First-principles data

Calculations on Mg2KInS4 (space group I-42m, tetragonal) with DFT (r2SCAN) (remark: without LO-TO splitting) yield a top zone-centre optical mode of 333 cm^-1.

Calculations on Sr4S3Se (space group P4/mmm, tetragonal) (under 0.5 GPa pressure) with r2SCAN+D4 (remark: without LO-TO splitting) yield a top zone-centre optical mode of 249 cm^-1.

With DFT (r2SCAN), we obtain for HfGeO4 (hafnium germanate) (space group Pmmm, orthorhombic) (remark: without LO-TO splitting) a top zone-centre optical mode of 899 cm^-1.

With PET-OMAD-S (machine-learned potential), we obtain for Hf2RhZn (space group Fm-3m, cubic) (remark: without LO-TO splitting) a top zone-centre optical mode of 166 cm^-1.

Calculations on cubic titanium trialuminide ((001) in-plane biaxial strain of +0.5%) with DFT-PBEsol (remark: without LO-TO splitting) yield a top zone-centre optical mode of 350 cm^-1.

With DFT (r2SCAN), we obtain for Ag4HfTe3S (space group Cm, monoclinic) (remark: without LO-TO splitting) a top zone-centre optical mode of 352 cm^-1.

With PET-OMAD-S+D3(BJ) (machine-learned potential), we obtain for NbSe2Cl2 (space group C2/m, monoclinic) (remark: doubtful: it relaxed to a cell whose proportions differ from the given one's by over 8%; without LO-TO splitting) a top zone-centre optical mode of 335 cm^-1.

With DFT (r2SCAN), we obtain for SrAg2PbS4 (space group I-42m) (remark: without LO-TO splitting) a top zone-centre optical mode of 302 cm^-1.

With SevenNet-0 (machine-learned potential), we obtain for Rb3K3OSe2 (space group Fmm2) (remark: without LO-TO splitting) a top zone-centre optical mode of 299 cm^-1.

With DFT-PBEsol, we obtain for WSTe (space group F-43m, cubic) (remark: without LO-TO splitting) a top zone-centre optical mode of 419 cm^-1.

With DFT-PBEsol, we obtain for In2YSi2 (space group I4/mmm, tetragonal) (remark: without LO-TO splitting) a top zone-centre optical mode of 425 cm^-1.

Calculations on In2AsSb (space group P-4m2, tetragonal) with DFT-PBEsol (remark: without LO-TO splitting) yield a top zone-centre optical mode of 197 cm^-1.